A Zn atom (bonded to 4 O; 2.42 Å from the defect) at interstitial H (charge -1; as a hydroxyl; nearest metals Zn at 2.2 Å, Zn at 2.3 Å, Zn at 2.4 Å, Zn at 2.4 Å and Zn at 2.5 Å) in amorphous In-Zn-O with In:Zn = 1:5 was studied in LAK on r2SCAN geometries (remark: such values missed their lab check; a learned potential made the glass; metals trap two of the electrons, and in HSE06 such forms are almost never as stable as charge +1; includes a lasting rearrangement of the glass; the sign means little, as η is near 1), where its ⁶⁷Zn quadrupole coupling C_Q (eQV_zz/h) equals 9.3 MHz.